When tetragonal Ti5SnIn2O2 (I4/mmm, #139) is calculated with DFT (r2SCAN) (remark: doubtful: the cell and its end members may not have kept one structure), the alloy formation enthalpy from the Pm-3m parent compounds Ti3InO and Sn3InO is 10.98 meV per atom.

We ran DFT (r2SCAN) on tetragonal TiSn5In2O2 (I4/mmm, #139) (remark: doubtful: the cell and its end members may not have kept one structure) and found that its alloy formation enthalpy from the Pm-3m parent compounds Ti3InO and Sn3InO is 0.382 meV per atom.